the Ru(0001)/ScPO4(100) interface was studied in r2SCAN+rVV10 (remark: this method failed a lab check: a work of adhesion's change between two substrates), where its W_sep equals 0.930 J/m2, its adhesion work (no more than twice the surface energy of the metal) equals 0.927 J/m2 and its angle of contact equals 136 deg. a fcc Ag(100)/orthorhombic NbB(010) junction was studied in r2SCAN+rVV10, where its W_sep equals 2.70 J/m2, its shortest interatomic distance across the interface equals 2.73 Å and its ΔΦ (Ag relative to NbB) equals 0.228 eV. Within r2SCAN+rVV10, a hexagonal GaN(10-10)/pyroxene-type BiGaO3(100) junction, coincidence cell 2 is found to have a W_sep of 2.03 J/m2, a shortest interatomic distance across the interface of 1.87 Å and an interface dipole of 0.823 eV. R-3m Bi(0001) on Fm-3m HgF2(111) was studied in r2SCAN+rVV10 (remark: this method failed a lab check: work of separation), where its W_sep equals 0.801 J/m2.